First-principles data

rutile MgF2 by r2SCANh (remark: the highest polar mode's) => long-wavelength transverse optical (TO) phonon frequency 465 cm-1
NaCl-type AgF by rev-vdW-DF2 => long-wavelength transverse optical (TO) phonon frequency 182 cm-1 [observed: zone-centre TO phonon = 176 cm⁻¹ (low temperature)]